KEuGeS4 in P21 by r2SCAN+rVV10 → barycentre of the filled part of the Ge 4s band referenced to the Fermi energy -9.78 eV, germanium 4p occupation number per atom 2.2, sulfur 3p occupation number per atom 4.7, barycentre of the filled part of the S 3p band referenced to the Fermi energy -1.84 eV
Ag3PuI2Cl6 in C2/m by r2SCAN+U → barycentre of the filled part of the I 5p band referenced to the Fermi energy -1.67 eV, chlorine 3p occupation number per atom 5.4, barycentre of the filled part of the Cl 3p band referenced to the Fermi energy -2.85 eV
AgIn12Bi6 in R-3 by r2SCAN+rVV10 → barycentre of the filled part of the Bi 6s band referenced to the Fermi energy -10.71 eV, bismuth 6p occupation number per atom 3.2, barycentre of the filled part of the Bi 6p band referenced to the Fermi energy -2.66 eV
barium indium arsenide (BaIn2As2) in P63/mmc by r2SCAN+rVV10 → barycentre of the filled part of the As 4s band referenced to the Fermi energy -11.00 eV, arsenic 4p occupation number per atom 4.1, barycentre of the filled part of the As 4p band referenced to the Fermi energy -2.90 eV
Ba2In2Ge2As in C2/m by DFT-r2SCAN → barycentre of the filled part of the As 4p band referenced to the Fermi energy -1.74 eV
CsCuZrTeS2 in Cmcm by r2SCAN+rVV10 → barycentre of the filled part of the Te 5s band referenced to the Fermi energy -11.98 eV, tellurium 5p occupation number per atom 4.7, barycentre of the filled part of the Te 5p band referenced to the Fermi energy -3.37 eV, sulfur 3p occupation number per atom 4.8, barycentre of the filled part of the S 3p band referenced to the Fermi energy -4.07 eV
Y4SiPTe2 in P2/m by r2SCAN+rVV10 → barycentre of the filled part of the Te 5s band referenced to the Fermi energy -12.23 eV, tellurium 5p occupation number per atom 4.6, barycentre of the filled part of the Te 5p band referenced to the Fermi energy -3.86 eV
NpPS in Cm by DFT-r2SCAN → barycentre of the filled part of the S 3p band referenced to the Fermi energy -3.57 eV